formula  symmetry  method  remark  result
Ru2FePb  Fm-3m  AM05  doubtful  density of states within about 0.2 eV of the Fermi level 0.641 states/eV per atom; spin polarisation near the Fermi level 36.35 %
Ge2InGaTe5  R3m  LDA (VWN)  -  density of states within about 0.2 eV of the Fermi level 0.296 states/eV per atom
WNbAl6  C2/m  revPBE  -  density of states within about 0.2 eV of the Fermi level 0.413 states/eV per atom
Hf2V  P-3m1  DFT (PBEsol)  -  density of states within about 0.2 eV of the Fermi level 0.922 states/eV per atom